Simulation summary

crystal, space group, method, average volume per atom [Å3/atom]
In5Rh3La2, Cmc21, DFT-r2SCAN, 22.3